compound & space group & system & method & remark & result \\
\hline
the gas-phase reaction [Y(SiMe3)3]2 → 2 Y(SiMe3)3 & - & - & a collision-limit estimate on PBE0-D3(BJ) & not checked against measurements & log10 of an upper bound on the high-pressure rate constant in s⁻¹ (200 °C) -18.7; log10 of an upper bound on the high-pressure rate constant in s⁻¹ (300 °C) -11.6; log10 of an upper bound on the high-pressure rate constant in s⁻¹ (400 °C) -6.6 \\
low-density non-crystalline InGaZnO$_{4}$ (mass density 5.24 g/cm³) & - & O atom (bonded to 1 In, 1 Ga and 1 Zn; 4.00 Å from the defect) at interstitial H (charge -1; as a hydroxyl; nearest metals Zn at 2.5 Å, In at 2.7 Å, Zn at 2.7 Å, Ga at 3.0 Å and Zn at 3.2 Å) & HSE06 on r²SCAN geometries & such values missed their lab check; a learned potential made the glass; metals trap two of the electrons, and in HSE06 such forms are almost never as stable as charge +1; includes a lasting rearrangement of the glass & quadrupole coupling C_Q of ¹⁷O 4.67 MHz \\
silicon & - & (Zn$_\text{Si}$–Zn$_\text{Si}$) defect complex, charge +1, spin 1/2, about C2h symmetry, nucleus: Si with 4 Si at 2.35 to 2.36 Å, 3.82 Å from the atom with the most spin, mean of 2 alike & HSE06 & probably depends on the cell's size; sensitive to the k-mesh & net spin on the atom (in its Voronoi cell) 0.015 electrons; net s spin on the atom (in its PAW sphere) 0.001 electrons; net p spin on the atom (in its PAW sphere) 0.007 electrons \\
fluorinated monoclinic HfO$_{2}$($\bar{1}$11) surface with 18.3 F atoms per nm² & - & one impact of a neutral 25 eV H atom, incident along the normal, on a line that passes 1.14 Å from F 1.0 Å above the top and 1.30 Å from Hf 0.5 Å below the top, slab at 0 K, depths below the host's highest atom, negative above it & r²SCAN molecular dynamics & one trajectory, not a mean & kinetic energy of the slab (at 42.8 fs) 1.19 eV; kinetic energy of the slab (at 84.1 fs) 1.40 eV \\
S vacancy near the interface between amorphous HfO$_{2}$ and monolayer MoS$_{2}$, HfO$_{2}$ on top & - & 1.5 Å into the monolayer MoS2 from interface 1, total charge +1, reaction: H in the S vacancy → the vacancy + H on a nearby anion & r²SCAN+rVV10 & one path at one site in one model; the products have a lower arrangement; only H's modes are counted; not checked against measurements & zero-point correction to the forward barrier (with hydrogen) -0.001 eV; zero-point correction to the forward barrier (with deuterium) -0.001 eV; zero-point correction to the reverse barrier (with hydrogen) -0.126 eV; zero-point correction to the reverse barrier (with deuterium) -0.089 eV; zero-point correction to the reaction energy (with hydrogen) 0.125 eV; zero-point correction to the reaction energy (with deuterium) 0.088 eV \\
methylated amorphous SiO$_{2}$ with 2.8 Si-CH$_{3}$/nm² and 1.4 OH/nm² (model of SiOCH) & - & 2,2,6,6-tetramethyl-3,5-heptanedione (enol) adsorbed, 1.45 nm² cell & ωB97M-V//r²SCAN+rVV10 & not checked against measurements; one patch of a glass that a learned potential made; the slab may have a lower form & molecular adsorption energy (negative if bound) -1.15 eV \\
Mo(110) with adsorbed CH$_{3}$C(CH)(CH$_{3}$)NH$_{2}$ & - & - & rev-vdW-DF2 & - & net Bader charge on the adsorbate -0.73 e; work function change on adsorption (one adsorbate per 1.12 nm²) -0.92 eV; highest harmonic wavenumber of the adsorbate 3399 cm-1 \\
gas-phase dissociative ionization e⁻ + Ti(NEt2)2 → Ti(NEt2)⁺ (rearranged) + NEt2 + 2 e⁻ & - & - & PBE0-D3(BJ)//ωB97X-D3(BJ) & not checked against measurements & thermochemical threshold energy at 0 K 8.96 eV \\
amorphous Si$_{3}$N$_{4}$ with surface densities of 4.3 NH$_{2}$ and 4.3 NH per nm² & - & reaction N-H* + SiH3Cl → N-SiH3* + HCl, 1.16 nm² cell, gas at 10 Pa & transition-state theory on optB88-vdW//r²SCAN+rVV10 & r2SCAN+rVV10 missed its lab check on sticking probabilities; its edge-sharing tetrahedra may be unusually reactive; one patch of a glass that a learned potential made; the adsorbed by-product has given its proton to another atom; the slab has a lower form & log10 of the net rate per site in s⁻¹, ignoring competing reactions (150 °C) 1.5; log10 of the net rate per site in s⁻¹, ignoring competing reactions (250 °C) 1.3; log10 of the net rate per site in s⁻¹, ignoring competing reactions (350 °C) 1.1; log10 of the net rate per site in s⁻¹, ignoring competing reactions (450 °C) 1.0 \\
ReF$_{2}$ + O⁺ + 2e⁻ channel in the electron ionization of gas-phase ReOF$_{2}$ & - & - & PBE0-D3(BJ)//ωB97X-D3(BJ) & not checked against measurements & thermochemical threshold energy at 0 K 20.39 eV \\
gas-phase protolysis Sc(N(CH3)2)3 + HCl → Sc(N(CH3)2)2Cl + HN(CH3)2 & - & - & collision theory for hard spheres 5 Å across & not checked against measurements; no saddle was found, and the real rate may be far lower; the pair may be trapped as a complex & log10 of an upper bound on the rate constant in cm³ molecule⁻¹ s⁻¹ (100 °C, high-pressure limit) -9.4; log10 of an upper bound on the rate constant in cm³ molecule⁻¹ s⁻¹ (200 °C, high-pressure limit) -9.3; log10 of an upper bound on the rate constant in cm³ molecule⁻¹ s⁻¹ (300 °C, high-pressure limit) -9.3; log10 of an upper bound on the rate constant in cm³ molecule⁻¹ s⁻¹ (400 °C, high-pressure limit) -9.3 \\
gaseous [GaMe3]2 & - & - & PBE0-D3(BJ) & - & dipole moment 0.07 D; HOMO energy -7.45 eV; theoretical HOMO-LUMO gap 7.06 eV; zero-point energy 568.3 kJ/mol; standard entropy at 298 K 535 J/(mol K); harmonic wavenumber of the strongest infrared band 638 cm-1 \\
amorphous multicomponent oxide with In, Ga and Zn cations in a mole ratio of 2:3:1 & - & Ga atom (neighbours O at 1.85, 1.86, 1.89 and 2.07 Å; H at 1.84 Å; nearest metal Zn at 2.94 Å; 1.84 Å from the defect) at an O vacancy holding one H (charge 0; as H on metal; the missing O was bonded to 1 In and 2 Ga; nearest metals In at 1.8 Å, Ga at 1.9 Å, Ga at 2.4 Å, Zn at 2.8 Å and In at 3.0 Å) & HSE06 on r²SCAN geometries & a learned potential made the glass; this form is never the stable one in HSE06 & net s spin on the atom (in its PAW sphere) 0.010 electrons; net p spin on the atom (in its PAW sphere) 0.019 electrons; net d spin on the atom (in its PAW sphere) 0.014 electrons \\
wurtzite-structure AlN with 16.7% of its cation sites occupied by La & - & stress-free, one quasi-random Al40La8N48 cell, single domain & r²SCAN+rVV10 & not checked against measurements & piezoelectric constant e33 1.17 C/m²; piezoelectric constant e31 -0.59 C/m²; piezoelectric constant e15 -0.57 C/m²; piezoelectric constant e31,f of a clamped film -0.98 C/m² \\
TaSi2 & P6222 & - & PBEsol on rescaled r²SCAN geometries & not checked against measurements & bulk ballistic conductance per area at 300 K (along [11-20]) 0.374 ×10¹⁵ S/m² \\
polar orthorhombic ZrO$_{2}$ (space group 29) with cation-site Y at 6.25% and compensating O vacancies on 1.56% of the O sublattice & - & (001) film at -2% biaxial strain, one quasi-random Zr30Y2O63 cell, uniform polarization reversal through the tetragonal structure & LDA & the same calculation in r2SCAN+rVV10 missed its lab check; real films switch at far lower fields & intrinsic coercive field from the path's steepest slope (forward) 10.2 MV/cm; intrinsic coercive field from the path's steepest slope (backward) 9.7 MV/cm \\
one Sc atom on free-standing monolayer h-BN with a divacancy & - & - & HSE06+rVV10 on r²SCAN+rVV10 geometries & the same calculation in r2SCAN+rVV10 missed its lab check & binding energy (at its deepest site, against the free atom, positive if bound) 8.43 eV; energy relative to the free atom (at the transition state for passing through) -7.56 eV; energy relative to an adatom on the pristine sheet (at its deepest site) -8.14 eV; energy relative to an adatom on the pristine sheet (at the transition state for passing through) -7.28 eV \\
N2H4 adsorbed on Rh(111) precovered with 3.0 CH2CHCH2 per nm² & - & 1.01 nm² cell & rev-vdW-DF2 & - & shortest bond from adsorbate N to surface Rh 2.12 Å; N-H bond length within the adsorbate 1.03 Å; N-N bond length within the adsorbate 1.46 Å \\
hydroxylated α-Al$_{2}$O$_{3}$ (0001) facet with bridge-bonded OH at a surface concentration of 15.3/nm² & - & O atom (bonded to C and Al; accepting 2 H bonds from O) of intact adsorbed AlMe2(OiPr), coverage 0.73 per nm² & r²SCAN on r²SCAN+rVV10 geometries & - & Bader charge of O (ground state) -1.37 e; Bader charge of O (with the core hole, counting its charge) -0.79 e; adsorbate's gain of Bader electrons with the core hole (which overstates the charge transfer) 0.12 \\
V_O near the a-Al$_{2}$O$_{3}$/a-In$_{3}$GaZn$_{2}$O$_{8}$ interface & - & 2.6 Å into the amorphous In3GaZn2O8 from interface 1, total charge +1, reaction: H in the O vacancy → the vacancy + H on a nearby anion & HSE06 & one path at one site in one model; an end point may not be fully relaxed; the products have a lower arrangement; not checked against measurements & reaction energy (final less initial state) 0.03 eV \\
copper & Fm$\bar{3}$m, cubic & Ge substituting for Cu at an extrinsic stacking fault (ESF) on (111) & r2SCAN & this method missed its lab check & change in the fault energy per 1% of sites (estimated for a dilute random solution) -10.0 mJ/m² \\
monoclinic (P21/c) HfO2 with Ce on 6.25% of the cation sites & - & clamped to the polar phase's (001) plane at -3% biaxial strain, in its own lowest orientation, one quasi-random Hf30Ce2O64 cell & r²SCAN+rVV10 & - & density 10.335 g/cm³; effective polar phonon frequency 361 cm-1 \\
gas-phase ion-pair formation e⁻ + SiF(OEt) → SiF⁻ + OEt⁺ (rearranged) + e⁻ & - & - & ωB97M-V//ωB97X-D3(BJ) & not checked against measurements & thermochemical threshold energy at 0 K 10.51 eV \\
4H-SiC & P63mc & interstitial Mn, 4H polytype, charge +1, no free-carrier scattering, 1e20 defects/cm³ & r²SCAN + T-matrix and Boltzmann transport & this method missed its lab check on dopants that give free carriers; the defect's scattering is probably a little low & lattice thermal conductivity at 300 K (perpendicular to c) 229 W/(m K); lattice thermal conductivity at 300 K (along c) 197 W/(m K) \\
reaction H2* → 2 H* on Ru(0001) precovered with 2.5 chd per nm² & - & 1.59 nm² cell, chd: 1,3-cyclohexadiene & RPBE//rev-vdW-DF2 & the clean surface's cell may differ in width & energy of the transition state less that on the clean surface, both relative to the gas 0.27 eV \\
thermal ALD cycle ScI$_{3}$ → purge → Al(C$_{2}$H$_{5}$)$_{3}$ → purge for Al$_{3}$Sc on the Al/Sc-terminated (111) surface of Al$_{3}$Sc & - & doses: 10 Pa for 2 s then 100 Pa for 10 s, with 5 s purges & a mean-field microkinetic model on rev-vdW-DF2 (worse than guessing on published processes) & this model missed its lab check; the cycles deposit an excess of the co-reactant's metal, with solid C favoured; growth may be false, as a reactant would probably just condense & net Al growth per cycle (100 °C) 1.2 atoms/nm²; net Sc growth per cycle (100 °C) 0.00 atoms/nm² \\
gaseous Fe(C4H6)(CO)3 & - & name: (butadiene)tricarbonyliron & PBE0-D3(BJ)//ωB97X-D3(BJ) & not checked against measurements & vertical ionization energy 8.05 eV; adiabatic ionization energy 7.49 eV \\
zirconium nitride & Fm$\bar{3}$m, cubic & vacancy-mediated migration of Ru, on Zr's site, paired with a vacancy of Zr & optB86b-vdW on r²SCAN geometries & the same calculation in r2SCAN missed its lab check; a lower path may be missing & activation energy of diffusion at a fixed vacancy concentration 2.54 eV \\
B-tantala & - & Rh$_\text{Ta}$ & HSE06 & this charge state isn't settled & distance from the Rh atom to its nearest neighbour, O (charge 0) 1.75 Å; displacement of the Rh atom from the lattice site (charge 0) 0.14 Å; distance from the Rh atom to its nearest neighbour, O (charge -1) 1.86 Å; displacement of the Rh atom from the lattice site (charge -1) 0.16 Å; distance from the Rh atom to its nearest neighbour, O (charge -2) 1.95 Å; displacement of the Rh atom from the lattice site (charge -2) 0.19 Å \\
gas-phase ion-pair dissociation e⁻ + GaCl$_{2}$I → GaCl$_{2}$⁺ + I⁻ + e⁻ & - & - & B2GP-PLYP-D3(BJ)//ωB97X-D3(BJ) & not checked against measurements & thermochemical threshold energy at 0 K 8.14 eV \\
porous OSG (SiCOH) with CH3/Si = 2/3 (Si$_{27}$C$_{18}$O$_{45}$H$_{54}$ cell) & - & reaction Si-O + NH3 → Si-NH2 + H-O of one molecule with one Si-O bond, at one 1.64 Å bond picked for a low transition state, with the attacked Si bonded to 3 O and 1 C, and the leaving O to 2 Si at an angle of 128° to the bond, before the molecule comes & r²SCAN+rVV10 & the glass is a bond-switching model & Bader charge of the attacked Si 3.14 e; Bader charge of the leaving O -1.64 e \\
amorphous multicomponent oxide with In, Ga and Zn cations in a mole ratio of 3:1:2 & - & O atom (bonded to 1 In and 2 Ga at 1.84 to 2.34 Å), defect-free, quenched sample 6 & LAK on r²SCAN geometries & such values missed their lab check; a learned potential made the glass & quadrupole coupling C_Q of ¹⁷O 4.16 MHz \\